| Compound | System | Method | Result |
|---|---|---|---|
| aqueous-phase [Al(C6H4O2)(OH)(H2O)3] | octahedral, singlet, ligand bound by 2 phenolic O; ligand, in any protonation state: catecholate | ωB97M-V/SMD//B3LYP-D4 with no outer waters | Wiberg bond order from Al to the ligand's phenolic O 0.46; WBI(Al–OH) 0.57; smallest WBI between Al and a coordinated water molecule 0.29; greatest Al–O_w Wiberg index among the water ligands 0.31 |
| aqueous [Al(C7H4O3)(H2O)4]⁺ ion | octahedral, singlet, ligand bound by 1 carboxyl O and 1 phenolic O; ligand, in any protonation state: salicylate | ωB97M-V/SMD//B3LYP-D4 with no outer waters | Wiberg bond order from Al to the ligand's phenolic O 0.49; Al–O(carboxy) WBI 0.46; smallest WBI between Al and a coordinated water molecule 0.34; greatest Al–O_w Wiberg index among the water ligands 0.35 |